Simulation summary

Li₃Fe₂Cl₈ (space group C2/m); r2SCAN+U; volume magnetization μ0M 0.37 T; spin polarization at the Fermi level -100 %
NaPb₂PuBr₈ (space group P1̄); r2SCAN+U; volume magnetization μ0M 0.14 T
UCuGe (space group P6̄m2); DFT-r2SCAN; volume magnetization μ0M 0.59 T; spin polarization at the Fermi level 93 %
Sc₆Mg₂O (space group Fm3̄m); DFT-r2SCAN; volume magnetization μ0M 0.068 T; spin polarization at the Fermi level 22 %
AmVS₃ (space group Pnma); DFT-r2SCAN; volume magnetization μ0M 0.98 T; spin polarization at the Fermi level 100 %
V₆Ga₅ (space group P6₃/mmc); DFT-r2SCAN; volume magnetization μ0M 0.031 T; spin polarization at the Fermi level -13 %
Rb₂Cd₃ScF₁₂ (space group R3̄m); DFT-r2SCAN; volume magnetization μ0M 0.033 T; spin polarization at the Fermi level -41 %
Mn6Ga5 (space group C2/m); DFT-r2SCAN; volume magnetization μ0M 0.44 T; spin polarization at the Fermi level -12 % [experimental value: Mn1.2Ga (alloy, L10, P4/mmm): saturation magnetisation 0.78 T (polycrystal, melt-spun and annealed ribbon)]
BaMgIrIn₂ (space group P4/mmm); DFT-r2SCAN; volume magnetization μ0M 0.056 T; spin polarization at the Fermi level -15 %
Ni₉Ga₂Sn (space group P4/mmm); DFT-r2SCAN; volume magnetization μ0M 0.18 T; spin polarization at the Fermi level -65 %
K₂Np₂VS₆ (space group C2/m); r2SCAN+rVV10; volume magnetization μ0M 0.36 T
WNi4Cu (space group C2/m); DFT-r2SCAN; volume magnetization μ0M 0.099 T; spin polarization at the Fermi level -12 %
CaPuBr₆ (space group R3̄); r2SCAN+U; volume magnetization μ0M 0.17 T
Tl₂NpCl₆ (space group P2₁/c); r2SCAN+rVV10; volume magnetization μ0M 0.13 T
YMn8Fe4 (space group Cm); DFT-r2SCAN; volume magnetization μ0M 0.088 T; spin polarization at the Fermi level 11 %
Y₁₅Si₉C (space group P6₃mc); DFT-r2SCAN; volume magnetization μ0M 0.016 T; spin polarization at the Fermi level 3 %
La8NTe3S3 (space group R-3m); r2SCAN+rVV10; volume magnetization μ0M 0.022 T; spin polarization at the Fermi level -54 %
Nb3MnFe8 (space group R3m); DFT-r2SCAN; volume magnetization μ0M 1.46 T; spin polarization at the Fermi level 30 %
Na₂CrTi₂Te₆ (space group P1̄); r2SCAN+rVV10; volume magnetization μ0M 0.15 T; spin polarization at the Fermi level 73 %
Cu₂MnZr₈(PO₄)₁₂ (space group P1̄); r2SCAN+U; volume magnetization μ0M 0.058 T
NaCeBe₂H₈ (space group R3̄); DFT-r2SCAN; volume magnetization μ0M 0.099 T
K3NaZn2F9 (space group P-3m1); DFT-r2SCAN; volume magnetization μ0M 0.057 T; spin polarization at the Fermi level -100 %
Rb3AcU2Te6 (space group C2/m); r2SCAN+rVV10; volume magnetization μ0M 0.14 T
Sc12HfAl3 (space group P4/mmm); DFT-r2SCAN; volume magnetization μ0M 0.095 T; spin polarization at the Fermi level -14 %